Simulation summary

CoNi3Sb4 [Pmma] by r2SCAN => enthalpy of formation -0.20 eV atom⁻¹
LiReO2F4 [P-421m] by r²SCAN+rVV10 => mean atomic volume 11.8 Å³/atom
zirconium diselenide [P63mc] by optB86b-vdW => enthalpy of formation -1.36 eV atom⁻¹
Co2Sn3 [C2/c] by r2SCAN => magnetization M 0.00 μ_B/atom
strontia [P63/mmc] by HSE06 => enthalpy of formation -2.70 eV atom⁻¹; vs measured: SrO (Fm-3m): formation enthalpy = -141.1 kcal/mol, or -3.059 eV/atom (298 K)
Zr9Si7O32 [I-42m] by r2SCAN => B0 219 GPa
NaNi2Si2 [I4/mmm] by r2SCAN => B0 100 GPa
delafossite copper(I) aluminate [R-3m] by HSE06 => calculated Eg^dir 3.97 eV
Mg3Mo2O9 [Pnma] by HSEsol => mean atomic volume 13.9 Å³/atom
Li6CdTe4 [Fd-3m] by r²SCAN+rVV10 => magnetization M 0.00 μ_B/atom
Mn4CoGeB2 [I4/mcm] by revTPSS => enthalpy of formation -0.36 eV atom⁻¹
CuAl3PN5(112) surface [P-421m] by r2SCAN (remark: may be polar) => E_surf 2.63 J/m^2
PrCuO2 [R-3m] by HSE06 (remark: 4f levels left out) => calculated Eg^dir 3.81 eV
RbAgHfTe3 [Cmcm] by r²SCAN+rVV10 => magnetization M 0.00 μ_B/atom
Cs2Sr2Ta3O10 [I4/mmm] by r²SCAN+rVV10 => magnetization M 0.00 μ_B/atom
LiMgCu4 [F-43m] by PBEsol => shear modulus μ 43 GPa, Young's modulus (Y) 112 GPa
MnAuTe4 [P21/c] by r2SCAN => largest site-resolved magnetic moment 4.19 μB, magnetization 0.00 T, abs((N_↑ − N_↓)/(N_↑ + N_↓)) at EF 0.00 %, energetic preference for ferromagnetism over the lowest-lying alternative ordering -20 meV per magnetic atom
orthorhombic La2TiO5 by r2SCAN => calculated Eg^dir 4.00 eV
LiCdGaS3 [Pnnm] by HSE06 => calculated Eg^dir 2.26 eV, calculated band gap with SOC 2.25 eV
BaBi2Ru8O24 [P21/m] by r²SCAN+rVV10 => enthalpy of formation -1.26 eV atom⁻¹
Ac2Pd6Si [P4mm], (001) surface by RPBE => DFT-RPBE adsorption energy Ead of molecularly adsorbed CO2 -1.34 eV
La2O2Te [I4/mmm] by r2SCAN => magnetization M 0.00 μ_B/atom
RbPrSe4 [P4/nbm] by HSE06 (remark: 4f levels left out) => calculated VBM–CBM gap 1.36 eV
IrGe2(331) surface [Fm-3m] by r2SCAN => work function 4.73 eV
CuSb6O8(SO4)2 [P-1] by r²SCAN+U+rVV10 => B0 45 GPa
NiAl3V4O16 [P1] by r²SCAN+U => density 3.50 g cm⁻³, energy relative to competing phases 40 meV/atom
rocksalt niobium(IV) carbide(100) surface by r2SCAN => work function 3.65 eV; vs measured: NbC (Fm-3m): work function = 3.8 eV
KCa6Bi2SeCl5 [I4mm] by r2SCAN => density 3.49 g cm⁻³, E_coh 3.77 eV atom⁻¹
LaZr4(CN2)2N5 [R3m] by r2SCAN => magnetization M 0.00 μ_B/atom
KY2AsTe2 [P-3m1] by r²SCAN+rVV10 => enthalpy of formation -1.69 eV atom⁻¹
Sc3V15C13 [P2/m], hydrogen in an interstitial position (H_i) by r2SCAN => binding energy Eb of one inserted H atom 1.21 eV, relaxation volume of one H interstitial 0.2 Å3, net cell magnetic moment change ΔM for one added H atom 0.00 μB
stannous sulfate [Pnma] by r2SCAN => enthalpy of formation -1.46 eV atom⁻¹; vs measured: formation enthalpy = -887 kJ/mol (298.15 K)